Simulation summary

- orthorhombic zinc tantalate, (131) surface plane: band alignment (HSE06, as a correction to r2SCAN) barrier for electrons from cubic SiC by HSE06 0.55 eV, barrier for holes from cubic SiC by HSE06 1.97 eV, limiting barrier from cubic SiC by HSE06 at the most stable face 0.55 eV
- rhombohedral AgBe₂AlO₄ (R3̄m, #166): HSE06 formation energy -2.4 eV per atom
- sapphire (aluminium oxide): r²SCAN formation energy -3.3 eV per atom [experiment: formation enthalpy -1675.7 kJ/mol (corundum, single crystal, 298.15 K, combustion calorimetry)]
- orthorhombic CdZn(NH₂)F₃ (Pmn2₁, #31): HSE06 computed band gap 4.4 eV